formula; case; functional; remark; result
dimerized Ge(100) (2×1) fully covered by OH/H pairs, one per dimer, with the OH groups in line along one side of the row; "Cl atom (in Cl3Zr; bonded to Zr; one of 3 alike) of reacted ZrCl4 (split into Cl3HOZr (with OH from the slab, on O) and Cl (on Ge)), coverage 0.78 per nm²"; HSE06 ΔSCF on r2SCAN+rVV10 geometries; "its lab check passed, but had no case like this; other products may be lower"; BE(Cl 2p3/2) relative to E_vac of the surface prior to adsorption (single-line experimental calibration) 203.57 eV
W(110) slab with a p(2×1) array of O adatoms in threefold-coordinated hollows (½ monolayer); "Cl atom (in Cl3Ti; bonded to Ti, and to W of the surface) of the adsorbed product of the step TiCl4 → TiCl3* + Cl*, coverage 0.88 per nm²"; RPBE ΔSCF on r2SCAN+rVV10 geometries; "its lab check passed, but had no case like this; the product may have lower forms"; EB(Cl 2p3/2) (EF = 0, calibrated to one experimental line) 198.96 eV
clean Co(0001) surface; Cl atom (bonded to W) of intact adsorbed WCl5, coverage 1.19 per nm²; r2SCAN ΔSCF on r2SCAN+rVV10 geometries; "its lab check passed, but had no case like this; a charge-transfer final state, so the main line may lie higher"; EB(Cl 2p3/2) (EF = 0, calibrated to one experimental line) 197.74 eV
clean (-111) face of ZrO2 in the monoclinic phase; Cl atom (bonded to 2 Zr of the surface) of reacted SOCl2 (split into ClOS (on O and Zr) and Cl (on Zr)), coverage 0.75 per nm²; PBEsol ΔSCF on r2SCAN+rVV10 geometries; "its lab check passed, but had no case like this; other products may be lower"; BE(Cl 2p3/2) relative to E_vac of the surface prior to adsorption (single-line experimental calibration) 203.41 eV
hydroxylated ZnO(10-10) surface of wurtzite with 3.0 terminal OH, 3.0 bridging OH and 3.0 H2O molecules per nm²; "Cl atom (bonded to Zn of the surface; accepting 2 H bonds from O) of reacted SiMe3Cl (split into C3H10OSi (with OH from the slab, with no bond to the surface) and Cl (on Zn)), coverage 0.75 per nm²"; HSE06 ΔSCF on r2SCAN+rVV10 geometries; "its lab check passed, but had no case like this; other products may be lower"; BE(Cl 2p3/2) relative to E_vac of the surface prior to adsorption (single-line experimental calibration) 203.45 eV
La2O3(0001) (hexagonal phase, clean surface); Cl atom (bonded to 2 La of the surface) of reacted Si2Cl6 (split into Cl4Si2 (on La and O) and 2 × Cl (on La)), coverage 0.83 per nm²; PBEsol ΔSCF on r2SCAN+rVV10 geometries; "its lab check passed, but had no case like this; other products may be lower; a little less sure, as it converged slowly"; BE(Cl 2p3/2) relative to E_vac of the surface prior to adsorption (single-line experimental calibration) 202.21 eV
clean cubic TaN(100) in a distorted geometry; "Cl atom (in ClMoO2; bonded to Mo) of the adsorbed product of the step MoO2Cl2 → MoO2Cl* + Cl*, coverage 0.65 per nm²"; PBEsol ΔSCF on r2SCAN+rVV10 geometries; "its lab check passed, but had no case like this; the thin slab distorts; the surface is metastable, as it has a lower form; the program warned about the relaxation's electronic state; the slab is probably too thin, so it may be 0.4 eV off; the product may have lower forms"; EB(Cl 2p3/2) (EF = 0, calibrated to one experimental line) 198.23 eV
clean Pd(111) surface; "Cl atom (bonded to Hf, and to Pd of the surface; one of 3 alike) of intact adsorbed HfCl4, coverage 0.95 per nm²"; PBEsol ΔSCF on r2SCAN+rVV10 geometries; its lab check passed, but had no case like this; EB(Cl 2p3/2) (EF = 0, calibrated to one experimental line) 198.30 eV
hydroxylated anatase TiO2(001), with 4.7 terminal OH per nm²; "Cl atom (in ClH2Si; bonded to Si) of the adsorbed product of the step O-H* + SiH2Cl2 → O-SiH2Cl* + HCl, coverage 0.78 per nm²"; r2SCAN ΔSCF on r2SCAN+rVV10 geometries; "its lab check passed, but had no case like this; the real surface's full reconstruction is left out; the product may have lower forms"; BE(Cl 2p3/2) relative to E_vac of the surface prior to adsorption (single-line experimental calibration) 205.11 eV
CoSi2(111) without adsorbates, its outer trilayer consisting of one Co plane between two Si planes; "Cl atom (bonded to Si of the surface; one of 2 alike) of reacted PCl3 (split into P (on Co and Si), 2 × Cl (on Si) and Cl (on Co and Si)), coverage 0.91 per nm²"; PBEsol ΔSCF on r2SCAN+rVV10 geometries; "its lab check passed, but had no case like this; other products may be lower"; EB(Cl 2p3/2) (EF = 0, calibrated to one experimental line) 198.41 eV
amorphous SiO2 surface with OH at an areal density of 4.1 nm⁻²; "Cl atom (in Cl2Sn; bonded to Sn; one of 2 alike) of the adsorbed product of the step O-H* + O-SnCl3* → (O)2SnCl2* + HCl (earlier: SnCl4 binds at O-H and loses Cl as HCl), coverage 0.69 per nm²"; HSE06 ΔSCF on r2SCAN+rVV10 geometries; "its lab check passed, but had no case like this; one small patch, and a learned potential made the glass; the surface is metastable, as it has a lower form; the product may have lower forms"; BE(Cl 2p3/2) relative to E_vac of the surface prior to adsorption (single-line experimental calibration) 205.69 eV
Mo(110) slab with a p(2×1) array of O adatoms in threefold-coordinated hollows (½ monolayer); Cl atom (bonded to W, and to 3 Mo of the surface) of intact adsorbed WCl5, coverage 0.89 per nm²; PBEsol ΔSCF on r2SCAN+rVV10 geometries; "its lab check passed, but had no case like this; partly dissociated, with a bond stretched by over 18%; at best metastable, as a reacted form is lower"; EB(Cl 2p3/2) (EF = 0, calibrated to one experimental line) 199.24 eV
(0001) face of beta-Si3N4 bearing 6.0 NH2 and 6.0 NH species per square nanometre; "Cl atom (in Cl4H3N2Si2; bonded to Si; one of 4 alike) of the adsorbed product of the step N-Si(SiCl3)Cl2* + N2H4 → N-Si(SiCl3)Cl(NHNH2)* + HCl (earlier: Si2Cl6 binds at N-H and loses Cl as HCl; SiCl3 = trichlorosilyl), coverage 0.67 per nm²"; r2SCAN ΔSCF on r2SCAN+rVV10 geometries; "its lab check passed, but had no case like this; the product may have lower forms"; BE(Cl 2p3/2) relative to E_vac of the surface prior to adsorption (single-line experimental calibration) 204.64 eV
amorphous HfO2 surface with OH at an areal density of 6.7 nm⁻²; "Cl atom (bonded to Ga; accepting an H bond from O; one of 2 alike) of intact adsorbed GaCl3, coverage 0.84 per nm²"; PBEsol ΔSCF on r2SCAN+rVV10 geometries; "its lab check passed, but had no case like this; one small patch, and a learned potential made the glass; a bond of the surface opens"; BE(Cl 2p3/2) relative to E_vac of the surface prior to adsorption (single-line experimental calibration) 204.04 eV
bare TiN(100); "Cl atom (in AlCl2; bonded to Al, and to Ti of the surface; one of 2 alike) of the adsorbed product of the step AlCl3 → AlCl2* + Cl*, coverage 0.86 per nm²"; r2SCAN ΔSCF on r2SCAN+rVV10 geometries; "its lab check passed, but had no case like this; the product may have lower forms"; EB(Cl 2p3/2) (EF = 0, calibrated to one experimental line) 199.53 eV
orthorhombic Hf0.5Zr0.5O2(100) on amorphous SiO2; "added Cl atom (bonded to 1 Zr at 2.42 Å and 2 Hf at 2.52 to 2.82 Å; 0.6 Å into the orthorhombic Hf0.5Zr0.5O2 from the interface) at an O vacancy with added Cl (charge 0; spin moment 1 μB; 0.6 Å into the orthorhombic Hf0.5Zr0.5O2 from the interface) in a stack"; r2SCAN ΔSCF on HSE06 geometries; "atoms' shifts narrowly missed their lab check; one small model of the interface; the alloy is an ordered stand-in; the mean of any spin-split line"; core-level Cl 2p3/2 binding energy (from the valence band maximum of orthorhombic Hf0.5Zr0.5O2, calibrated to one measured line) 196.89 eV